B20 CoSi in P213, +2% uniaxial strain along [111], other dimensions held
functional: DFT (r2SCAN)
total energy per atom referenced to zero strain: 5.175 meV atom⁻¹
σ (uniaxial, tension positive): 7.887 GPa

Cu2Al3 in P-3m1, -1.6% biaxial strain in the (10-10) plane
functional: hybrid DFT (HSE06)
computed band gap E_g: 0.00 eV

TiHf2S4Se2 in Cm, +0.5% biaxial strain in the (001) plane
functional: HSE06+D3
maximum first-shell Ti–neighbour separation r_max: 2.535 Å
lattice strain perpendicular to the (001) planes: -0.204 %

GaAgSe2 in Ama2
functional: DFT-PBEsol
density of states within about 0.4 eV of the Fermi energy: 0.168 states/eV per atom